{"formula": "Li2SrBi3TcO13", "sg": "P-3, trigonal", "xc": "vdW-DF-cx", "magnetization M [μB per atom]": 0.00}
{"formula": "ordered Sr0.5Ca0.5Be2Al2N4", "sg": "P4/m, tetragonal", "xc": "r²SCAN", "magnetization M [μB per atom]": 0.00}
{"formula": "Na2MgAl2SiO4(PO4)2", "sg": "I41/acd", "xc": "r²SCAN", "magnetization M [μB per atom]": 0.00}
{"formula": "Ni5SiBi", "sg": "Cmcm", "xc": "LDA", "magnetization M [μB per atom]": 0.00}
{"formula": "La4MgNi", "sg": "F-43m", "xc": "r²SCAN", "magnetization M [μB per atom]": 0.00}
{"formula": "Ta8NiPd", "sg": "P4/mmm", "xc": "r²SCAN", "magnetization M [μB per atom]": 0.00}
{"formula": "Ni4Ga4Sn", "sg": "P4/nmm, tetragonal", "xc": "r²SCAN", "magnetization M [μB per atom]": 0.00}
{"formula": "DyScS3", "sg": "Pnma, orthorhombic", "xc": "r²SCAN+rVV10", "remark": "4f moments left out", "magnetization M [μB per atom]": 0.00}
{"formula": "LaGdUO6", "sg": "P-3m1, trigonal", "xc": "r²SCAN", "magnetization M [μB per atom]": 0.00}
{"formula": "Ca3PbSe3S", "sg": "Pm-3m, cubic", "xc": "r²SCAN+rVV10", "magnetization M [μB per atom]": 0.00}
{"formula": "NaSb2Te2", "sg": "R-3m, rhombohedral", "xc": "r²SCAN+rVV10", "magnetization M [μB per atom]": 0.00}
{"formula": "ScInO3", "sg": "R-3, rhombohedral", "xc": "HSE06+D3", "magnetization M [μB per atom]": 0.00}
{"formula": "ordered ScSe0.2S0.8", "sg": "R-3m, rhombohedral", "xc": "r²SCAN+rVV10", "magnetization M [μB per atom]": 0.00}
{"formula": "LiBaMgSiN3", "sg": "C2/m", "xc": "r²SCAN+rVV10", "magnetization M [μB per atom]": 0.00}
{"formula": "NiNbF8", "sg": "P-1, triclinic", "xc": "r²SCAN+rVV10", "remark": "the magnetic order is undecided", "magnetization M [μB per atom]": 0.10}
{"formula": "MgGeSb2", "sg": "I-42d, tetragonal", "xc": "r²SCAN+rVV10", "magnetization M [μB per atom]": 0.00}